Computed values

Formula & Space group & System & Theory & Remark & Surface energy [J/m2] \\
\hline
CaGa₂Mg(110) surface & Fm3̄m, no. 225 & 12.2 Å film & SG4 & doubtful: it includes the strain energy of another functional's geometry & 0.78 \\
Cl₆PtTl₂(111) surface & Fm3̄m, no. 225 & 11.2 Å film & PET-OMat-S (machine-learned potential) & - & 0.04 \\
Cu₂Sr₂Zn(100) surface & Immm, no. 71 & 6.3 Å film & r²SCAN & - & 0.75 \\
KNa₂P(110) surface & Fm3̄m, no. 225 & 12.7 Å film & HSE & - & 0.43 \\
O₄RuY(001) surface & P2₁/c, no. 14 & 7.2 Å film & SevenNet-l3i5 (machine-learned potential) & - & 0.96 \\
Co₂La₆Rh(112̄0) surface & P3̄1m, no. 162 & 7.0 Å film & HISS & doubtful: it includes the strain energy of another functional's geometry & 0.84 \\
BaGaPd₂Sb(100) surface & P4/nmm, no. 129 & 9.3 Å film & GGA-PBEsol & - & 0.82 \\
BeCd₂O₃(110) surface & Cmc2₁, no. 36 & 10.0 Å film & GGA-PBEsol & - & 1.79 \\